First-principles data

[hybrid DFT (HSE06)] PdNiIn2 (Fm-3m), (110) surface plane, 6.8 Å thick: density of states within about 0.2 eV of the Fermi level = 0.445 states/eV per atom
[MS0] MgAg2SiS4 (I-42m): hole mass (harmonic mean over directions) = 1.208 m_e
[r2SCAN+rVV10] Nb4GeSe8 (C2/m): volume = 21.6 Å³ per atom
[PET-OMat-S (machine-learned potential)] V2Ru (P-3m1): volume = 13.5 Å³ per atom
[DFT (LDA)] Cu2InAlO4 (P2/m), Cl_{O} center (next to 1 Al, 1 Cu and 2 In), substituted fraction x = 1/16 (remark: doubtful: it includes the strain energy of another functional's geometry): substitution energy = 3.96 eV
[r2SCAN+rVV10] MnBr2 (manganese(II) bromide) (P63mc), neutral v_{Br} center (site 2 of 2), simulation box of 24 atoms: net spin moment of the cell = 39 μB, largest spin moment on one atom = 4.518 μB
[DFT (r2SCAN)] Ag2O3 (silver(III) oxide) (Fdd2), Pb_{Ag} center, substituted fraction x = 1/12: lattice constant a = 10.62 Å, lattice constant b = 13.07 Å, lattice constant c = 3.660 Å, mean distance from the doped site to its 4 nearest neighbours = 2.175 Å, change in volume per atom = 1.529 %
[DFT (r2SCAN)] Bi3SeS3 (P21/m), N_{Se} center, substituted fraction x = 1/4: density of states within about 0.4 eV of the Fermi level = 0.160 states/eV per atom